AgCdCuSiTe₄ [I4̄, No. 82] by HSE06 hybrid DFT -> lattice parameter a 6.258 Å, unit cell dimension c 12.21 Å, density 5.711 g/cc, avg. NN distance rNN 2.616 Å, minimum first-shell coordination distance d_min of Te 2.537 Å, distance from tellurium to the furthest atom in its first coordination sphere 2.870 Å
IrKSe₂ [R3̄m, No. 166] by GAM -> orientationally averaged effective hole mass (harmonic average) 0.995 m₀
AuP₂Si [P4̄m2, No. 115] by r²SCAN-L -> electronic density of states near the Fermi level (within about 0.2 eV) 0.424 states/eV per atom, ⟨vF⟩ 3.941 10⁵ m/s
BaO₆Pb₂Ru [R3̄, No. 148] by r2SCAN meta-GGA (remark: without LO-TO splitting) -> top zone-centre optical mode 654 cm^-1